First-principles data

According to OFR2, Pt3Ge in I4/mcm (at 3 GPa) (remark: doubtful: the average over energy may be far from the value at the Fermi level itself, and can even change the other way) has a density of states within about 0.2 eV of the Fermi level of 0.252 states/eV per atom.